{"compound": "amorphous HfO2 with 6.7 OH per nm²", "system": "surface O atom (bonded to H and 2 Hf, and to Si of the adsorbate; 1.8 Å below the adsorbate-free surface's top heavy atom) beside intact adsorbed Si(OEt)4, coverage 0.84 per nm²", "method": "r2SCAN+rVV10", "remark": "one small patch, and a learned potential made the glass; a bond of the surface opens", "bond length d(O-H) [Å]": 0.97, "min. O-Hf bond distance [Å]": 2.21, "largest bond length d(O–Hf) [Å]": 2.58, "bond length between surface O and adsorbate Si [Å]": 1.88}
{"compound": "α-cristobalite SiO2(101) surface with 4.9 single silanol groups per nm²", "system": "surface O atom (bonded to H and Si, and to Mg of the adsorbate; level with the adsorbate-free surface's top heavy atom) beside the adsorbed product of the step O-H* + MgCp2 → O-Mg(C5H5)* + CpH, areal coverage of 0.61 per square nanometer", "method": "r2SCAN+rVV10", "remark": "the product may have lower forms", "bond length d(O-H) [Å]": 0.96, "bond length d(O-Si) [Å]": 1.67, "bond length between surface O and adsorbate Mg [Å]": 2.09}
{"compound": "hydroxyl-covered (0001) face of alpha-Al2O3 bearing 15.3 bridged OH groups per square nanometre", "system": "surface O atom (bonded to H and 2 Al, and to Zr of the adsorbate; donating 2 H bonds to O; level with the adsorbate-free surface's top heavy atom; one of 2 alike) beside the adsorbed product of the step O-H* + ZrCl4 → O-ZrCl3* + HCl, areal coverage of 0.73 per square nanometer", "method": "r2SCAN+rVV10", "remark": "the product may have lower forms", "bond length d(O-H) [Å]": 0.98, "min. O-Al bond distance [Å]": 1.86, "largest bond length d(O–Al) [Å]": 2.06, "bond length between surface O and adsorbate Zr [Å]": 2.29, "shortest donated H···O hydrogen-bond length [Å]": 2.02}
{"compound": "clean m-ZrO2(-111)", "system": "surface O atom (bonded to H and 2 Zr; 0.1 Å above the adsorbate-free surface's top heavy atom) beside reacted HF (split into F (on Zr) and H (on O)), areal coverage of 0.75 per square nanometer", "method": "r2SCAN+rVV10", "remark": "other products may be lower", "bond length d(O-H) [Å]": 0.96, "bond length d(O-Zr) [Å]": 2.19}
{"compound": "pristine AlN(10-10)", "system": "O atom (bonded to H and C; donating an H bond to N) of intact adsorbed acetic acid, areal coverage of 1.08 per square nanometer", "method": "r2SCAN+rVV10", "remark": "at best metastable, as a reacted form is lower", "bond length d(O-H) [Å]": 0.99, "bond length d(O-C) [Å]": 1.41, "H···acceptor distance of the hydrogen bond donated to N [Å]": 1.86, "vertical distance above the highest heavy atom of the adsorbate-free surface [Å]": 2.0}
{"compound": "OH-terminated amorphous InGaZnO4 (6.9 OH nm⁻²)", "system": "surface O atom (bonded to H and Ga; donating an H bond to O; level with the surface's top heavy atom)", "method": "r2SCAN+rVV10", "remark": "one small patch, and a learned potential made the glass; the surface is metastable, as it has a lower form", "bond length d(O-H) [Å]": 0.97, "bond length d(O-Ga) [Å]": 1.78, "H···acceptor distance of the hydrogen bond donated to O [Å]": 2.26}